DFT results

1. CrSbO4 (space group P21212): r²SCAN+U largest site-resolved magnetic moment 2.39 Bohr magnetons, net magnetization 0.00 T, FM stabilisation energy against the most favourable competing order -6.5 meV per magnetic atom
2. tungsten dinitride (WN₂) (space group No. 8): r²SCAN E_form -0.21 eV/atom
3. AsGaMo (space group No. 43): r²SCAN volumetric mass density 8.53 g/cm3, decomposition energy ΔEd (compound minus competing phases) 257 meV atom⁻¹, cohesive energy per atom 3.87 eV/atom, density of states at the Fermi energy 0.11 per eV per atom
4. CuPtSe2 (space group C2/m): r²SCAN+rVV10 total magnetic moment per atom 0.00 μB/atom
5. F₂NReSeY (space group No. 2): r²SCAN+rVV10 calculated E_gap 1.24 eV
6. CuNi₉O₁₀ (space group No. 2): HSE total magnetic moment per atom 0.05 μB/atom
7. FePdPt (space group No. 107): r²SCAN self-consistent anisotropy field Ba at the r2SCAN level 6.2 T, dimensionless magnetic hardness calculated self-consistently with r²SCAN 1.70, theoretical limit of the maximum energy product (self-consistent r2SCAN) 226 kJ/m³, r2SCAN saturation magnetization μ_0M_s 1.07 T
8. Co₉Si₄V₃ (space group No. 221), double counting: fixed, bands: pbesol, kelvin: 600: PBEsol+DMFT at 600 K with a fixed double counting magnetic-ion character at the poorer band edge in DMFT, set to 0 if gapless or if a wide band determines the gap 0.00 %